With r2SCAN+rVV10, we obtain for hafnium nitride (100) [Fm3̄m] on a potassium oxide (111) [Fm3̄m] substrate (remark: this method failed a lab check: work of separation) a work of separation of 0.329 J/m².

With r2SCAN with HSE06 band edges, we obtain for a film of Zn₃Ta on amorphous zirconia (remark: a learned potential made the glass; doubtful) a hole barrier of 3.99 eV.

With r2SCAN+rVV10, we obtain for Pbcn CaB2O4(001) on Fm-3m CaS(100) a work of separation of 0.567 J/m², a shortest distance across of 2.35 Å and an interface dipole of -0.109 eV.

Calculations on P-4m2 InGaSb2(100) [zincblende (110)] on Pnma YScO3(100) with r2SCAN+rVV10 yield a work of separation of 0.698 J/m², a shortest distance across of 1.87 Å and an interface dipole of 0.876 eV.

With r2SCAN, we obtain for cubic La₈Co (Fm3̄m, no. 225) a largest atomic moment of 1.06 μB, a magnetisation of 0.10 T, a size of the spin polarisation at Fermi level of 21 % and a lead of parallel spins over the best other order of 215 meV per magnetic atom.

With r2SCAN+rVV10, we obtain for Fm-3m Al(111) on P63/mcm Y5Ge3(0001) a work of separation of 1.96 J/m², a shortest distance across of 2.58 Å and a contact potential of 1.68 eV.

Calculations on the niobium(100) [Im3̄m]/Zr₃GeO₈(001) [I4̄2m] contact with r2SCAN+rVV10 with HSE06 band edges (remark: this method failed a lab check: a barrier's change between two metals on one substrate) yield an electron barrier of 1.38 eV and a hole barrier of 4.34 eV.

Calculations on RbDyS₂(0001) [R3̄m] on top of yttrium orthosilicate (101̄) [C2/c] with r2SCAN+rVV10 with HSE06 band edges (remark: 4f levels left out) yield a valence offset (film less substrate) of 2.97 eV and a conduction offset (film less substrate) of -0.455 eV.

With r2SCAN+rVV10, we obtain for hafnium disilicide (010) [Cmcm] on a zirconium disilicide (010) [Cmcm] substrate, lattice match 2 a work of separation of 4.88 J/m², a shortest distance across of 2.72 Å and a contact potential of 0.415 eV.

Calculations on AuSn₄(110) [Ccce] on a gold(I) bromide (001) [P4₂/ncm] substrate, lattice match 2 with r2SCAN+rVV10 yield a shortest distance across of 3.40 Å and an interface dipole of -0.0432 eV.

With r2SCAN+rVV10 with HSE06 band edges, we obtain for SrP(101̄0) [P6̄2m] on top of copper indium diselenide (110) [I4̄2d] a valence offset (film less substrate) of 0.364 eV and a conduction offset (film less substrate) of 0.759 eV.

Calculations on triclinic In₂Nb₂O₇ (P1, no. 1) with r2SCAN yield a net moment of 0.0 μB/atom.

Calculations on P4/mbm V3B2(110) on Pnma SrCaSi(001) with r2SCAN+rVV10 with HSE06 band edges (remark: this method failed a lab check: a barrier's change between two metals on one substrate) yield an electron barrier of 0.282 eV and a hole barrier of 0.560 eV.

Calculations on hafnium silicate (101) [I4₁/amd] on a zirconium triselenide (001) [P2₁/m] substrate with r2SCAN+rVV10 yield a work of separation of 0.480 J/m², a shortest distance across of 2.99 Å and an interface dipole of 0.571 eV.

Calculations on zirconium silicate (100) [I4₁/amd] on a hafnium silicate (100) [I4₁/amd] substrate with r2SCAN+rVV10 yield a work of separation of 2.65 J/m², a shortest distance across of 2.11 Å and an interface dipole of -0.235 eV.

Calculations on Im-3m Mo(111) on P4/nmm WO3(001) with r2SCAN+rVV10 yield a shortest distance across of 1.95 Å and an interface dipole of -2.10 eV.

Calculations on ZrIr₃(111) [Pm3̄m] on a molybdenum phosphide (0001) [P6̄m2] substrate with r2SCAN+rVV10 yield a work of separation of 5.42 J/m², a shortest distance across of 2.46 Å and a contact potential of 0.552 eV.

With r2SCAN, we obtain for titanium monosilicide on a SiGe(100) substrate an interface energy of 1.55 J/m².

Calculations on monolayer PtSeTe stacked on monolayer hafnium nitride bromide with r2SCAN+rVV10 with HSE06 band edges yield an electron barrier from the lower sheet into the upper of 0.363 eV.

With r2SCAN+rVV10 with HSE06 band edges, we obtain for Fm-3m Pb(100) on P42/mnm SnO2(100) (remark: this method failed a lab check: a barrier's change between two metals on one substrate) an electron barrier of -0.366 eV and a hole barrier of 3.22 eV.

With r2SCAN+rVV10, we obtain for zirconium silicon selenide (001) [P4/nmm] on a titanium carbide (100) [Fm3̄m] substrate a work of separation of 0.477 J/m², a shortest distance across of 2.94 Å and a contact potential of 0.268 eV.

With r2SCAN+rVV10, we obtain for P213 RhSi(100) on R3m RbIO3(11-20), fit 2 a shortest distance across of 1.62 Å and an interface dipole of 0.377 eV.

Calculations on yttrium disilicide (001) [I4₁/amd] on a zinc tin phosphide (100) [I4̄2d] substrate with r2SCAN+rVV10 yield a shortest distance across of 2.31 Å and an interface dipole of -0.175 eV.

With r2SCAN+rVV10, we obtain for aluminum(100) [Fm3̄m] on a nickel oxide (100) [Fm3̄m] substrate a shortest distance across of 1.86 Å and an interface dipole of 1.15 eV.

With r2SCAN+rVV10, we obtain for molybdenum disilicide (001) [I4/mmm] on a Bi₄Te₃(011̄5) [R3̄m] substrate (remark: this method failed a lab check: work of separation) a work of separation of 1.22 J/m².

Calculations on PrCd(110) [Pm3̄m] on a copper(111) [Fm3̄m] substrate with r2SCAN+rVV10 yield a work of separation of 2.56 J/m², a shortest distance across of 2.59 Å and a contact potential of -1.38 eV.

Calculations on copper indium sulfide (110) [I4̄2d] on a SiGe(110) [F4̄3m] substrate with r2SCAN+rVV10 yield a work of separation of 1.97 J/m², a shortest distance across of 2.23 Å and an interface dipole of -0.274 eV.

Calculations on P63/mmc Mg(0001) on P63/mmc SrIn2P2(0001) with r2SCAN+rVV10 (remark: this method failed a lab check: work of separation) yield a work of separation of 1.42 J/m².

Calculations on RbDyS₂(112̄0) [R3̄m] on a strontium titanate (110) [Pm3̄m] substrate, lattice match 2 with r2SCAN+rVV10 yield a work of separation of 0.726 J/m², a shortest distance across of 2.23 Å and an interface dipole of -0.253 eV.

Calculations on Ibam Ba2ZnAs2(010) on P63/mmc InGaO3(10-12) with r2SCAN+rVV10 yield a work of separation of 1.04 J/m², a shortest distance across of 2.48 Å and an interface dipole of -2.92 eV.

Calculations on Fm-3m Ca(100) on Aem2 Bi2TeO5(100) with r2SCAN+rVV10 (remark: this method failed a lab check: work of separation) yield a work of separation of 4.73 J/m².

With r2SCAN+rVV10, we obtain for platinum diselenide (0001) [P3̄m1] on an YGe(001) [Cmcm] substrate a work of separation of 0.908 J/m², a shortest distance across of 2.42 Å and a contact potential of 1.68 eV.